Calculations on orthorhombic LaMg7Ni5 (Imm2) with r2SCAN yield a small-sphere absorption in water over the 400–700 nm range of 18 μm²/μm³ and a small-sphere absorption in water over the 700–1350 nm range of 4.8 μm²/μm³.
Calculations on tetragonal TaRhPd6 (I4/mmm) with r2SCAN yield a small-sphere absorption in water over the 400–700 nm range of 11 μm²/μm³ and a small-sphere absorption in water over the 700–1350 nm range of 3.0 μm²/μm³.
With r2SCAN, we obtain for tetragonal Y2Pt5Ga (I4mm) a small-sphere absorption in water over the 400–700 nm range of 13 μm²/μm³ and a small-sphere absorption in water over the 700–1350 nm range of 3.7 μm²/μm³.
With r2SCAN, we obtain for tetragonal Ba2AgIn3Al4 (P-4m2) a small-sphere absorption in water over the 400–700 nm range of 12 μm²/μm³ and a small-sphere absorption in water over the 700–1350 nm range of 5.7 μm²/μm³.